{"formula": "MgCuZn3", "sg": "Cm, monoclinic", "xc": "r2SCAN meta-GGA", "V/N [Å^3/atom]": 14.6}
{"formula": "Pd2InF7", "sg": "P-1, triclinic", "xc": "r2SCAN meta-GGA", "heat of formation [eV/atom]": -1.96}